{"compound": "Ga2In4Te3Se3", "space_group": "Cm, #8", "system": "2D slab, 1 layer", "method": "HSE06+D3", "calculated electronic band gap [eV]": 1.89}
{"compound": "CoTa (10-10) surface", "space_group": "P63/mmc, #194", "system": "12.9 Å film", "method": "PBEsol", "calculated electronic band gap [eV]": 0.00}
{"compound": "MgAu2Bi", "space_group": "P4/mmm", "system": "(110) surface, 4.8 Å film", "method": "HSE12s", "calculated electronic band gap [eV]": 0.00}
{"compound": "Ni3AuSn6", "space_group": "C2/m", "method": "PBEsol", "calculated electronic band gap [eV]": 0.00}
{"compound": "CsO3Br (11-20) surface", "space_group": "R3m, #160", "system": "12.9 Å film", "method": "HSE06", "calculated electronic band gap [eV]": 6.07}
{"compound": "GaInAl4P4As2", "space_group": "Cm, #8", "method": "HSE06", "calculated electronic band gap [eV]": 2.18}
{"compound": "Sn2Sc6O", "system": "(0001)-cut slab, about 10 Å thick (on the ordered crystal's own axes), with Al for the outermost Sc", "method": "PBEsol", "calculated electronic band gap [eV]": 0.00}
{"compound": "Ga2Ti (001) surface", "space_group": "I41/amd, #141", "system": "18.1 Å film", "method": "HSE06", "calculated electronic band gap [eV]": 0.00}